We ran r2SCAN+D3(BJ) on a 2D form of SnVHf2S8 (P2/m, monoclinic) (2L) and found that its valence band maximum below the vacuum level is 6.5 eV.
We ran PBEsol on ThPo2Br2 (0 0 1) (C2/m, monoclinic) (13.5 Å thin film) and found that its valence band maximum below the vacuum level is 4.9 eV.
When a 2D form of AlCl3 (R-3, rhombohedral) (2L) is calculated with r2SCAN+rVV10, the valence band maximum below the vacuum level is 8.3 eV.
When RbCsBr2F2 (1 0 0) (I4mm, tetragonal) (8.3 Å thin film) is calculated with PBEsol, the valence band maximum below the vacuum level is 4.6 eV.
We ran PBEsol on ZnHgBeS3 (1 0 0) (Imm2, orthorhombic) (5.6 Å thin film) and found that its valence band maximum below the vacuum level is 5.6 eV.
We ran PBEsol on Se-site N (N_Se) (site 3 of 3) in a sheet of In8Te2Se3S3 (1 in every 6 substituted) (remark: doubtful) and found that its valence band maximum below the vacuum level is 5.3 eV.
We ran vdW-DF-cx on KRb4I5 (1 1 0) (I4/mmm, tetragonal) (14.5 Å thin film) and found that its valence band maximum below the vacuum level is 5.7 eV.
When the (010) surface of Sr4BiBr5 (C2/m) (9.2 Å film) is calculated with HSE06, the valence band maximum below the vacuum level is 4.1 eV.
When a (100) film of Pb2SnS3 (about 8 Å thick ({110} on the underlying cubic axes), with Zn for the outermost Pb) is calculated with HISS+SOC, the valence band maximum below the vacuum level is 5.5 eV.
When a thin film exposing the (11-20) face of CoCuK2H6 (with a thickness of about 11 Å, orientation given in the ordered crystal's own axes) is calculated with r2SCAN, the valence band maximum below the vacuum level is 3.0 eV.
We ran r2SCAN on the (11-20) surface of Ga3AlN4 (R3m) (6.3 Å film) and found that its valence band maximum below the vacuum level is 5.9 eV.
We ran HSE06 on FeSeS (0 0 1) (P213, cubic) (13.8 Å thin film) and found that its valence band maximum below the vacuum level is 6.0 eV.